Computed values

VZr in P4/nmm, #129 was studied in DFT (r2SCAN), where its interband ε2 (3 eV) equals 18 and its interband ε2 (5 eV) equals 7.9.
Within r²SCAN+rVV10, Sr2PdAuSb2 in P-6m2 is found to have a mean Bader charge (Sr) of 1.45 e, a mean Bader charge (Pd) of -0.80 e, a mean Bader charge (Au) of -0.91 e and a mean Bader charge (Sb) of -0.59 e.
AgAl₃Ta₂ in P6₃/mmc, #194 was studied in DFT (r2SCAN), where its electrons per atom (filled shells, Ta 5d) equals 4.2, its band centre from the Fermi level (filled shells, Ta 5d) equals -1.98 eV, its electrons per atom (filled shells, Ag 4d) equals 9.6, its band centre from the Fermi level (filled shells, Ag 4d) equals -6.54 eV, its electrons per atom (filled shells, Al 3p) equals 2.4 and its band centre from the Fermi level (filled shells, Al 3p) equals -4.08 eV.
MgNa₂Po₂ in Ibam, #72 was studied in r²SCAN+rVV10, where its energy above hull equals 0.0 meV/atom, its cohesive energy equals 2.66 eV/atom, its density equals 4.97 g/cm³ and its formation energy with spin-orbit coupling equals -0.786 eV/atom.